Calculated properties

compound, symmetry, system, lab value, method, remark, result
LaAuS2, Pbcm, "Zr substituting for La, 1 in 8", -, PBEsol, -, energy of substitution 2.61 eV
ScPt6Zn, P4/mmm, "Ag substituting for Zn, 1 in 4", -, HSE06, -, energy of substitution 2.10 eV
Mn7As4, "P-6m2, hexagonal", -, -, r²SCAN, -, heat of formation -0.27 eV atom⁻¹
Hf3S5Te, "P31m, trigonal", "neutral v_Hf, 54 atoms per supercell", -, optB86b-vdW, "doubtful: the moment doesn't fit the electron count, so bands are partly filled on this k-mesh", total spin magnetic moment of the cell 1.187 Bohr magnetons; maximum spin magnetic moment on a single atom 0.432 Bohr magnetons
Y2C, "Fd-3m, cubic", "(001) surface plane, 5.1 Å thick film", "bulk Y2C (R-3m): band gap = 0 eV (metallic, no gap)", PBEsol, -, calculated electronic band gap 0.00 eV
V2CdBr6, -, "neutral Br vacancy (next to 3 V) in a sheet, 27-atom cell", -, HLE17, not the ground state, total spin magnetic moment of the cell 19 Bohr magnetons; maximum spin magnetic moment on a single atom 2.992 Bohr magnetons
RhIn2S4, "Imma, orthorhombic", "neutral In_i, 28-atom supercell, referenced to the pure elements", -, PBEsol, -, energy of formation 0.88 eV
Co4Ni, "Immm, orthorhombic", "(001) surface plane, 12.2 Å thick film", -, PBEsol, -, nearest-neighbor distance averaged over all atoms 2.389 Å; film thickness t from the outermost nuclear positions 10.79 Å; min. internuclear distance 2.349 Å
InGaMgO4, "R3m, rhombohedral", "neutral H_i, 28-atom supercell, referenced to the pure elements", -, SCAN, doubtful: it includes the strain energy of another functional's geometry, energy of formation 1.80 eV
WMoS3Te, "Pm, monoclinic", "neutral Mo_W (next to 5 S and 1 Te), 24-atom supercell, referenced to the pure elements", -, rev-vdW-DF2, -, energy of formation -0.29 eV
Heusler Co2MnGa, Fm-3m, "(110) surface, 4.0 Å film", -, PBEsol, -, total magnetic moment per atom 1.30 μB per atom
Pt2ZnGa2, -, "(100)-cut slab, ~14 Å thick, indexed on the ordered crystal's axes", -, HISS, -, E_vac − E_F 5.03 eV
ZrTa3Al2C2, "P3m1, trigonal", -, -, PBEsol, -, D(E) averaged from about 0.4 eV below to about 0.4 eV above E_F 0.324 states/eV per atom
ZrAgAl, "P6_3/mmc, hexagonal", "(11-20) surface plane, 9.1 Å thick film", -, HSE06, -, calculated electronic band gap 0.00 eV
RbK5AsBi, P-6m2, -, -, MN12-SX, -, calculated electronic band gap 0.34 eV
BaSrRu2O6, "Imm2, orthorhombic", -, -, r²SCAN, -, mass per unit volume 6.890 g/cc; nearest-neighbor distance averaged over all atoms 2.118 Å; lattice parameter a 5.619 Å; unit-cell edge length b 7.933 Å; c 5.656 Å; average bond length from Sr to its 5 closest atoms 2.625 Å
LaPtGe3, "I4mm, tetragonal", "(100) surface plane, 6.7 Å thick film", -, HISS, -, calculated electronic band gap 0.00 eV
Zr2PtPdGa2, P-6m2, "(11-20) surface, 11.2 Å film", -, r²SCAN+SOC, -, D(E) averaged from about 0.2 eV below to about 0.2 eV above E_F 0.681 states/eV per atom
ZnTiNb2O8, P2, "neutral Ti-on-Nb antisite (4-fold site), 24-atom cell, from the pure elements", -, PBEsol, doubtful: the cell's symmetry or starting geometry may have kept it from a lower structure, energy of formation 1.34 eV
Ti3Co2Ga3, "P-62m, hexagonal", "(10-10) surface plane, 11.4 Å thick film", -, LDA, doubtful: it includes the strain energy of another functional's geometry, specific surface energy 2.64 J m-2
CoNiAl6, "R3m, rhombohedral", -, -, EAM (force field), -, lowest q = 0 optical phonon frequency ν_opt (minus sign if imaginary) 46.85 cm^-1
B5As3Sb2, "C2, monoclinic", "(100) surface plane, 7.8 Å thick film", -, HSE06, -, calculated minimum vertical band gap 0.766 eV
RbCuC2, "P4_2/mmc, tetragonal", "B_C, sublattice concentration 1/16", -, r²SCAN, doubtful, energy of substitution 2.32 eV
Mg4IrPdIn2, "P-6m2, hexagonal", "neutral v_Mg (next to 3 In, 1 Ir, 4 Mg and 3 Pd), 32-atom supercell, referenced to the pure elements", -, PBEsol, -, energy of formation 0.77 eV
Pb6S5Te, "P2/m, monoclinic", "(110) surface plane, 7.3 Å thick film", -, HSE06, -, calculated minimum vertical band gap 1.693 eV
Pu5Os3, "C2/c, monoclinic", -, -, PBEsol, -, D(E) averaged from about 0.4 eV below to about 0.4 eV above E_F 2.882 states/eV per atom; DOS spin polarization near E_F 76.85 %; maximum spin magnetic moment on a single atom 4.498 Bohr magnetons
MoIr, -, "(110)-cut slab, ~10 Å thick ({100} of the parent cubic lattice)", -, vdW-DF-cx, -, calculated electronic band gap 0.00 eV
MgRuFeP2, "I-4m2, tetragonal", "neutral Fe_Mg, 25 atoms per supercell", -, PBEsol, -, D(E) averaged from about 0.4 eV below to about 0.4 eV above E_F 0.591 states/eV per atom; DOS spin polarization near E_F -10.14 %; total spin magnetic moment of the cell 3.868 Bohr magnetons; maximum spin magnetic moment on a single atom 3.150 Bohr magnetons
Co2FeSi, Fm-3m, "Re substituting for Si, 1 in 8", -, HSE06, -, D(E) averaged from about 0.4 eV below to about 0.4 eV above E_F 0.191 states/eV per atom; DOS spin polarization near E_F 58.11 %; total spin magnetic moment of the cell 49 Bohr magnetons; maximum spin magnetic moment on a single atom 3.324 Bohr magnetons
Mg2Zn3S2O3, P1, -, -, r²SCANh, -, calculated electronic band gap 2.96 eV
Ba2PdAg3Sb4, "P-4m2, tetragonal", "neutral Ag_i, 30-atom supercell, referenced to the pure elements", -, PET-OMAD-S (machine-learned potential), -, energy of formation 0.84 eV
AgCu15Al4, "P4/mmm, tetragonal", -, -, PBEsol, -, K_0 152 GPa